DFT results

Calculations on LaMo(PO₄)₂ in P3̄m1, trigonal with r2SCAN+U yield an energy above hull of 49 meV/atom and a density of 4.35 g/cm³.